DFT results

formula	symmetry	system	functional	E$_{f}$ [eV]
ordered AlP$_{0.75}$As$_{0.25}$	Amm2	neutral V$_{\mathrm{As}}$, under -1% of biaxial strain in the (001) plane, 32-atom cell, from the pure elements	PBE	3.61
Zr$_{2}$CN	P$\bar{3}$m1	neutral V$_{\mathrm{C}}$ (site 1 of 2), 36-atom cell, from the pure elements	PBE	1.33
Ga2Al2GeO8	C2/m	neutral O interstitial, 39-atom cell, from the pure elements	PBEsol	2.41
BiSb$_{3}$S$_{3}$Te$_{3}$	-	neutral V$_{\mathrm{S}}$ (next to 2 Bi and 1 Sb) in a sheet, 20-atom cell, from the pure elements	r2SCAN	1.66